DFT results

Calculations on C22H28MnN6O10S2 (P-1) with r2SCAN+rVV10 yield an average electron effective mass of 5.40 m₀.
With r2SCAN+rVV10, we obtain for C13H10N4O (P-1) an average electron effective mass of 2.40 m₀.
Calculations on lithium hexafluorovanadate(III) (Li3VF6) (Pna2_1) with r2SCAN+U yield an average electron effective mass of 41.00 m₀.
Calculations on C24H42As2Cl2Pd (P-1) with r2SCAN+rVV10 yield an average electron effective mass of 6.00 m₀.
Calculations on Fr2RbPbF6 (Fm-3m) with r2SCAN yield an average electron effective mass of 8.90 m₀.
With r2SCAN+rVV10, we obtain for K3USn2Te6 (C2/m) an average electron effective mass of 4.20 m₀.
With r2SCAN+U, we obtain for SrCaMnNbO6 (I-4m2) an average electron effective mass of 0.55 m₀.
With r2SCAN+U+rVV10, we obtain for CaCo4(TeO3)4Cl2 (C2/c) an average electron effective mass of 3.70 m₀.
Calculations on silver hexafluoroantimonate (AgSbF6) (P-31c) with r2SCAN yield an average electron effective mass of 0.63 m₀.
With r2SCAN, we obtain for RhAsS (Pca2_1) an average electron effective mass of 0.65 m₀.
Calculations on BaSrAuSb (F-43m) with r2SCAN+rVV10 yield an average electron effective mass of 0.18 m₀.
With r2SCAN+rVV10, we obtain for K3Sm2TbTe6 (C2/m) an average electron effective mass of 0.48 m₀.
Calculations on Ba3Ta2Se9 (P21/c) with r2SCAN+rVV10 yield an average electron effective mass of 1.20 m₀.
Calculations on Mg3Ga2Cl8 (C2/m) with r2SCAN+rVV10 yield an average electron effective mass of 2.00 m₀.
Calculations on CaInP (P3m1) with r2SCAN+rVV10 yield an average electron effective mass of 0.40 m₀.
Calculations on C22H30MgN4O12 (P-1) with r2SCAN+rVV10 yield an average electron effective mass of 18.00 m₀.
With r2SCAN, we obtain for In2CrZr2S6 (C2/m) an average electron effective mass of 1.20 m₀.
With r2SCAN+rVV10, we obtain for holmium(III) telluride (Ho2Te3) (Fddd) an average electron effective mass of 0.32 m₀.
Calculations on orthorhombic Y2TiO5 (Pnma) with r2SCAN yield an average electron effective mass of 2.50 m₀.
Calculations on KTlCdF4 (I4mm) with r2SCAN yield an average electron effective mass of 0.76 m₀.
With r2SCAN+rVV10, we obtain for Bi3AsS6 (Cmc2_1) an average electron effective mass of 0.76 m₀.
Calculations on Fr2Li2SiO4 (P-1) with r2SCAN yield an average electron effective mass of 0.40 m₀.
Calculations on karrooite (MgTi2O5) (Cmcm) with r2SCAN yield an average electron effective mass of 2.20 m₀.
With r2SCAN+rVV10, we obtain for Ba2MnInS5 (Cmc2_1) an average electron effective mass of 2.40 m₀.